DFT results

DFT (r2SCAN) predicts that orthorhombic Cu3Si (space group Cmmm, orthorhombic) has a resistivity at 300 K (a) of 7.1 μΩ cm, a resistivity at 300 K (b) of 7.1 μΩ cm and a resistivity at 300 K (c) of 6.1 μΩ cm. In the lab, Cu3Si (phase not stated) shows a resistivity of 53 μΩ cm (film, 293 K).